Calculated properties

SrCaPb4Sn2 in P4/mmm | r²SCAN | spectral bandwidth of optical hyperbolicity: 0.00 eV | C* value in CIELAB colour space: 2 | L*: 93 | red–green coordinate a*: 0.00 | b* component in CIE L*a*b* color space: 2 | smallest eigenvalue of the plasma frequency tensor: 4.30 eV
LiMgSn4 in P4/mmm | r²SCAN | spectral bandwidth of optical hyperbolicity: 0.00 eV | C* value in CIELAB colour space: 1 | L*: 92 | red–green coordinate a*: 1 | b* component in CIE L*a*b* color space: 1 | smallest eigenvalue of the plasma frequency tensor: 5.39 eV
SrAg2Sn2 in I4/mmm | r²SCAN+rVV10 | spectral bandwidth of optical hyperbolicity: 0.00 eV | C* value in CIELAB colour space: 8 | L*: 71 | red–green coordinate a*: 1 | b* component in CIE L*a*b* color space: -8 | smallest eigenvalue of the plasma frequency tensor: 4.90 eV
Li5Pt3Sb3 in P3m1 | r²SCAN | spectral bandwidth of optical hyperbolicity: 0.44 eV | C* value in CIELAB colour space: 14 | L*: 69 | red–green coordinate a*: 11 | b* component in CIE L*a*b* color space: 9 | smallest eigenvalue of the plasma frequency tensor: 0.63 eV
YCu2Sn2 in P4/nmm | r²SCAN | spectral bandwidth of optical hyperbolicity: 0.00 eV | C* value in CIELAB colour space: 3 | L*: 80 | red–green coordinate a*: -3 | b* component in CIE L*a*b* color space: 1 | smallest eigenvalue of the plasma frequency tensor: 4.09 eV
NiSiTe in F-43m | r²SCAN | spectral bandwidth of optical hyperbolicity: 0.00 eV | C* value in CIELAB colour space: 11 | L*: 85 | red–green coordinate a*: -2 | b* component in CIE L*a*b* color space: 11 | smallest eigenvalue of the plasma frequency tensor: 1.63 eV
Ra2Ge in Fm-3m | r²SCAN | spectral bandwidth of optical hyperbolicity: 0.00 eV | C* value in CIELAB colour space: 8 | L*: 71 | red–green coordinate a*: 3 | b* component in CIE L*a*b* color space: -8 | solar absorption efficiency of a flat surface: 60 %
CaAu2 in Imma | r²SCAN | spectral bandwidth of optical hyperbolicity: 0.00 eV | C* value in CIELAB colour space: 7 | L*: 79 | red–green coordinate a*: -7 | b* component in CIE L*a*b* color space: 1 | smallest eigenvalue of the plasma frequency tensor: 4.57 eV